Computed values

## antipolar orthorhombic (Pbca) HfO2 with Si on 6.25% of the cation sites, stress-free, one quasi-random Hf30Si2O64 cell
DFT (LDA) results
remark: not checked against measurements
smallest pseudocubic lattice constant: 4.932 Å
intermediate pseudo-cubic cell parameter: 4.994 Å
max(a_pc, b_pc, c_pc): 5.138 Å

## t-phase HfO₂ (P42/nmc) doped with 3.12% La (cation-site basis) and 1.56% F (anion-site basis), zero external stress, random alloy modelled by one Hf₃₁LaO₆₃F SQS
DFT (PBEsol) results
remark: not checked against measurements
smallest pseudocubic lattice constant: 5.078 Å
intermediate pseudo-cubic cell parameter: 5.081 Å
max(a_pc, b_pc, c_pc): 5.183 Å

## La-doped monoclinic HfO₂ (P21/c) with La on 6.25% of cation sites and charge-compensating vacancies on 1.56% of O sites, +1% biaxial strain relative to the polar phase's (111) plane, lowest-energy orientation for this phase, one Hf₃₀La₂O₆₃ SQS cell
DFT (PBEsol) results
remark: not checked against measurements
smallest pseudocubic lattice constant: 4.945 Å
intermediate pseudo-cubic cell parameter: 5.104 Å
max(a_pc, b_pc, c_pc): 5.302 Å

## monoclinic (P21/c) Hf0.5Zr0.5O2 with Mg on 3.12% of the cation sites and compensating vacancies on 1.56% of the O sites, clamped to the polar phase's (001) plane at -1% biaxial strain, in its own lowest orientation, one quasi-random Zr16Hf15MgO63 cell
DFT (LDA) results
remark: not checked against measurements
smallest pseudocubic lattice constant: 4.946 Å
intermediate pseudo-cubic cell parameter: 5.136 Å
max(a_pc, b_pc, c_pc): 5.267 Å

## antipolar orthorhombic (Pbca) ZrO2 with Al on 6.25% of the cation sites and F on 3.12% of the anion sites, stress-free, one quasi-random Zr30Al2O62F2 cell
DFT (LDA) results
remark: not checked against measurements
smallest pseudocubic lattice constant: 4.975 Å
intermediate pseudo-cubic cell parameter: 5.021 Å
max(a_pc, b_pc, c_pc): 5.176 Å

## Ca-doped monoclinic HfO₂ (P21/c) with Ca on 3.12% of cation sites and charge-compensating vacancies on 1.56% of O sites, 0% biaxial strain relative to the polar phase's (111) plane, lowest-energy orientation for this phase, one Hf₃₁CaO₆₃ SQS cell
r2SCAN+rVV10 results
remark: not checked against measurements; the monoclinic phase is strongly distorted
smallest pseudocubic lattice constant: 5.053 Å
intermediate pseudo-cubic cell parameter: 5.159 Å
max(a_pc, b_pc, c_pc): 5.391 Å

## HfO₂:Al (monoclinic P21/c, Al = 12.5% of cations, compensating V_O = 3.12% of O sites, adjacent cation planes ⊥ polar-phase b filled sequentially with Al), variable-cell relaxation to zero stress, Hf₂₈Al₄O₆₂ supercell
DFT (LDA) results
remark: not checked against measurements
smallest pseudocubic lattice constant: 5.038 Å
intermediate pseudo-cubic cell parameter: 5.082 Å
max(a_pc, b_pc, c_pc): 5.223 Å

## Zn-doped monoclinic ZrO₂ (P21/c) with Zn on 3.12% of cation sites and charge-compensating vacancies on 1.56% of O sites, -2% biaxial strain relative to the polar phase's (001) plane, lowest-energy orientation for this phase, one Zr₃₁ZnO₆₃ SQS cell
DFT (r2SCAN) results
remark: not checked against measurements
smallest pseudocubic lattice constant: 4.968 Å
intermediate pseudo-cubic cell parameter: 5.174 Å
max(a_pc, b_pc, c_pc): 5.399 Å

## Ga-doped monoclinic Hf₀.₅Zr₀.₅O₂ (P21/c) with Ga on 12.5% of cation sites and charge-compensating vacancies on 3.12% of O sites, zero external stress, random alloy modelled by one Hf₁₄Zr₁₄Ga₄O₆₂ SQS
DFT (LDA) results
remark: not checked against measurements
smallest pseudocubic lattice constant: 5.053 Å
intermediate pseudo-cubic cell parameter: 5.111 Å
max(a_pc, b_pc, c_pc): 5.235 Å

## monoclinic (P21/c) ZrO2 with Ti on 6.25% of the cation sites, clamped to the polar phase's (001) plane at -1% biaxial strain, in its own lowest orientation, one quasi-random Zr30Ti2O64 cell
r2SCAN+rVV10 results
remark: not checked against measurements
smallest pseudocubic lattice constant: 4.990 Å
intermediate pseudo-cubic cell parameter: 5.212 Å
max(a_pc, b_pc, c_pc): 5.294 Å

## charge-compensated Sr-doped tetragonal ZrO₂ (P42/nmc) with Sr on 3.12% of cation sites and vacancies on 1.56% of O sites, -2% biaxial strain relative to the polar phase's (111) plane, lowest-energy orientation for this phase, one Zr₃₁SrO₆₃ SQS cell
DFT (r2SCAN) results
remark: not checked against measurements; the tetragonal cell has distorted in this method
smallest pseudocubic lattice constant: 5.112 Å
intermediate pseudo-cubic cell parameter: 5.117 Å
max(a_pc, b_pc, c_pc): 5.249 Å

## antipolar orthorhombic Pbca ZrO₂ with a tin cation fraction of 37.5%, zero external stress, random alloy modelled by one Zr₂₀Sn₁₂O₆₄ SQS
r2SCAN+rVV10 results
remark: not checked against measurements
smallest pseudocubic lattice constant: 5.018 Å
intermediate pseudo-cubic cell parameter: 5.074 Å
max(a_pc, b_pc, c_pc): 5.229 Å